First-principles data

Ba₂MgC₆O₆N₆ (No. 148), at 600 K by DFT-r2SCAN -> κL along a 2.2 W m⁻¹ K⁻¹, lattice thermal conductivity along the b axis 2.2 W m⁻¹ K⁻¹, lattice thermal conductivity κl in the c direction 1.5 W m⁻¹ K⁻¹
spinel CdSc₂Se₄, at 600 K by r²SCAN+rVV10 -> κ_lat 2.4 W m⁻¹ K⁻¹, isotopically pure lattice thermal conductivity 2.4 W m⁻¹ K⁻¹, lattice thermal conductivity at a grain size of 100 nm 1.6 W m⁻¹ K⁻¹, phononic thermal diffusivity 1.5 mm²/s, constant-volume heat capacity 1.62 MJ/(m³ K), heat-capacity-weighted relative anharmonic linewidth (% of phonon frequency) 3.7
Ta-Rh compound TaRh₂ (No. 62), at 600 K by DFT-r2SCAN (remark: metallic, and in good metals electrons carry most of the heat; the lattice part leaves out scattering by electrons, so may be too high) -> κL along a 2.5 W m⁻¹ K⁻¹, lattice thermal conductivity along the b axis 1.6 W m⁻¹ K⁻¹, lattice thermal conductivity κl in the c direction 2.0 W m⁻¹ K⁻¹
Sr₂ZnZrS₅ (strontium zinc zirconium sulfide) (No. 36), at 300 K by DFT-r2SCAN -> κ_lat 1.4 W m⁻¹ K⁻¹, isotopically pure lattice thermal conductivity 1.4 W m⁻¹ K⁻¹, lattice thermal conductivity at a grain size of 100 nm 1.1 W m⁻¹ K⁻¹, phononic thermal diffusivity 0.82 mm²/s, constant-volume heat capacity 1.67 MJ/(m³ K), heat-capacity-weighted relative anharmonic linewidth (% of phonon frequency) 4.2
Sr2CuO2F2 (I4/mmm), at 600 K by DFT-r2SCAN -> κL along a 4.0 W m⁻¹ K⁻¹, lattice thermal conductivity along the b axis 4.0 W m⁻¹ K⁻¹, lattice thermal conductivity κl in the c direction 2.4 W m⁻¹ K⁻¹
Sr₂NiTeO₆ (No. 14), at 300 K by r²SCAN+U -> κL along a 2.4 W m⁻¹ K⁻¹, lattice thermal conductivity along the b axis 2.5 W m⁻¹ K⁻¹, lattice thermal conductivity κl in the c direction 2.2 W m⁻¹ K⁻¹
ZnIrSbO₆ (No. 102), at 600 K by DFT-r2SCAN -> κL along a 7.5 W m⁻¹ K⁻¹, lattice thermal conductivity along the b axis 7.5 W m⁻¹ K⁻¹, lattice thermal conductivity κl in the c direction 9.0 W m⁻¹ K⁻¹
palladium selenate (No. 15), at 600 K by DFT-r2SCAN -> κ_lat 2.2 W m⁻¹ K⁻¹, isotopically pure lattice thermal conductivity 2.2 W m⁻¹ K⁻¹, lattice thermal conductivity at a grain size of 100 nm 1.9 W m⁻¹ K⁻¹, phononic thermal diffusivity 0.90 mm²/s, constant-volume heat capacity 2.45 MJ/(m³ K), heat-capacity-weighted relative anharmonic linewidth (% of phonon frequency) 7.5
Ba₇Ge(BO₃)₆ (No. 148), at 300 K by DFT-r2SCAN -> κL along a 1.2 W m⁻¹ K⁻¹, lattice thermal conductivity along the b axis 1.2 W m⁻¹ K⁻¹, lattice thermal conductivity κl in the c direction 1.2 W m⁻¹ K⁻¹
CaMnRuO₆ (calcium manganese ruthenium oxide) (No. 149), at 300 K by r²SCAN+U (remark: metallic, and in good metals electrons carry most of the heat; the lattice part leaves out scattering by electrons, so may be too high) -> κ_lat 5.3 W m⁻¹ K⁻¹, isotopically pure lattice thermal conductivity 5.3 W m⁻¹ K⁻¹, lattice thermal conductivity at a grain size of 100 nm 3.9 W m⁻¹ K⁻¹, phononic thermal diffusivity 2.0 mm²/s, constant-volume heat capacity 2.59 MJ/(m³ K), heat-capacity-weighted relative anharmonic linewidth (% of phonon frequency) 2.2
NiIr₂F₉ (nickel iridium fluoride) (No. 150), at 300 K by r²SCAN+U -> κL along a 3.5 W m⁻¹ K⁻¹, lattice thermal conductivity along the b axis 3.5 W m⁻¹ K⁻¹, lattice thermal conductivity κl in the c direction 5.0 W m⁻¹ K⁻¹
V2Co2GaSb (I-42d), at 300 K by DFT-r2SCAN -> κ_lat 16 W m⁻¹ K⁻¹, isotopically pure lattice thermal conductivity 16 W m⁻¹ K⁻¹, lattice thermal conductivity at a grain size of 100 nm 8.4 W m⁻¹ K⁻¹, phononic thermal diffusivity 6.2 mm²/s, constant-volume heat capacity 2.52 MJ/(m³ K), heat-capacity-weighted relative anharmonic linewidth (% of phonon frequency) 0.59
wurtzite boron nitride, at 600 K by DFT-r2SCAN -> κL along a 320 W m⁻¹ K⁻¹, lattice thermal conductivity along the b axis 320 W m⁻¹ K⁻¹, lattice thermal conductivity κl in the c direction 310 W m⁻¹ K⁻¹
MgBeO₂ (magnesium beryllium oxide) (No. 33), at 600 K by DFT-r2SCAN -> κL along a 9.6 W m⁻¹ K⁻¹, lattice thermal conductivity along the b axis 11 W m⁻¹ K⁻¹, lattice thermal conductivity κl in the c direction 12 W m⁻¹ K⁻¹
pekovite (SrSi₂B₂O₈), at 600 K by DFT-r2SCAN -> κ_lat 3.2 W m⁻¹ K⁻¹, isotopically pure lattice thermal conductivity 3.3 W m⁻¹ K⁻¹, lattice thermal conductivity at a grain size of 100 nm 2.8 W m⁻¹ K⁻¹, phononic thermal diffusivity 1.0 mm²/s, constant-volume heat capacity 3.09 MJ/(m³ K), heat-capacity-weighted relative anharmonic linewidth (% of phonon frequency) 2.6
trigonal Fe₃B₇O₁₃Cl boracite, at 300 K by r²SCAN+U -> κL along a 9.2 W m⁻¹ K⁻¹, lattice thermal conductivity along the b axis 9.2 W m⁻¹ K⁻¹, lattice thermal conductivity κl in the c direction 11 W m⁻¹ K⁻¹
braunite Mn₇SiO₁₂, at 600 K by r²SCAN+U -> κ_lat 2.2 W m⁻¹ K⁻¹, isotopically pure lattice thermal conductivity 2.2 W m⁻¹ K⁻¹, lattice thermal conductivity at a grain size of 100 nm 1.9 W m⁻¹ K⁻¹, phononic thermal diffusivity 0.60 mm²/s, constant-volume heat capacity 3.61 MJ/(m³ K), heat-capacity-weighted relative anharmonic linewidth (% of phonon frequency) 5.1
K2ZnGe2O6 (C2221), at 300 K by DFT-r2SCAN -> κL along a 0.82 W m⁻¹ K⁻¹, lattice thermal conductivity along the b axis 0.85 W m⁻¹ K⁻¹, lattice thermal conductivity κl in the c direction 1.2 W m⁻¹ K⁻¹
NiGa₂CrO₆ (nickel gallium chromium oxide) (No. 15), at 600 K by r²SCAN+U -> κL along a 6.9 W m⁻¹ K⁻¹, lattice thermal conductivity along the b axis 7.1 W m⁻¹ K⁻¹, lattice thermal conductivity κl in the c direction 11 W m⁻¹ K⁻¹
mercury(II) hydroxide fluoride (No. 19), at 300 K by DFT-r2SCAN -> κ_lat 2.2 W m⁻¹ K⁻¹, isotopically pure lattice thermal conductivity 2.2 W m⁻¹ K⁻¹, lattice thermal conductivity at a grain size of 100 nm 1.9 W m⁻¹ K⁻¹, phononic thermal diffusivity 1.0 mm²/s, constant-volume heat capacity 2.23 MJ/(m³ K), heat-capacity-weighted relative anharmonic linewidth (% of phonon frequency) 5.4
InWO₄ (indium tungsten oxide) (No. 65), at 600 K by r²SCAN+U -> κL along a 10 W m⁻¹ K⁻¹, lattice thermal conductivity along the b axis 7.9 W m⁻¹ K⁻¹, lattice thermal conductivity κl in the c direction 18 W m⁻¹ K⁻¹
demicheleite-(I) (bismuth sulfide iodide) (No. 62), at 600 K by r²SCAN+rVV10 -> lattice thermal conductivity along the b axis 1.2 W m⁻¹ K⁻¹
Sr₃AlAs₃ (strontium aluminum arsenide) (No. 64), at 300 K by r²SCAN+rVV10 -> κL along a 1.7 W m⁻¹ K⁻¹, lattice thermal conductivity along the b axis 1.6 W m⁻¹ K⁻¹, lattice thermal conductivity κl in the c direction 2.1 W m⁻¹ K⁻¹
Li5TcO6 (C2/m), at 300 K by DFT-r2SCAN -> κL along a 4.4 W m⁻¹ K⁻¹, lattice thermal conductivity along the b axis 4.2 W m⁻¹ K⁻¹, lattice thermal conductivity κl in the c direction 4.0 W m⁻¹ K⁻¹